Simulation summary

- Cu₃Ni (Pm-3m, no. 221): vdW-DF-cx calculated band gap 0.00 eV; vs measured: Cu0.75Ni0.25 (alloy, Fm-3m): band gap 0 eV (metallic, no gap)
- xenotime yttrium(III) phosphate (I4₁/amd, no. 141): rSCAN calculated band gap 6.59 eV; vs measured: band gap 8.1 eV
- sphalerite (zinc monosulfide): HSE06 calculated band gap 3.48 eV; vs measured: band gap 3.68 eV (zinc blende, direct, bulk)
- VTaC₂ (P-6m2, no. 187): PBEsol calculated band gap 0.00 eV
- zinc-blende SiGe, (001) plane strained biaxially by -1%: GW (G₀W₀@PBEsol) calculated band gap 0.88 eV; vs measured: Si0.5Ge0.5 (alloy, amorphous): optical gap 1.45 eV (film, hydrogenated a-Si,Ge:H, about 50 at.% Ge, glow discharge, Tauc plot)
- IrRu (R-3m, no. 166), using the RuNi cell parameters: LDA calculated band gap 0.00 eV
- barium lithium fluoride (LiBaF₃) (Pm-3m, no. 221), 6 GPa: PBE0@PBE calculated band gap 9.76 eV; vs measured: LiBaF3 (Pm-3m) at ambient pressure: band gap 9.8 eV
- magnesium monoxide (MgO), under uniaxial strain of +1.6% in the [001] direction: GW (G₀W₀@PBE) calculated band gap 7.08 eV; vs measured: unstrained MgO (Fm-3m): band gap 7.7 eV (direct, optical)